DFT results

N dangling bond (backed by two Si) near the interface of SiO2 on Si3N4 (model 2), at a depth of 1.6 Å in amorphous Si3N4 from interface 2 by TASK (remark: one site in one model; the glass itself may hold the carrier; the same calculation in HSE06 missed its lab check) → trap energy E_T − E_V for the 0/-1 transition, with respect to the a-Si3N4 valence band 0.48 eV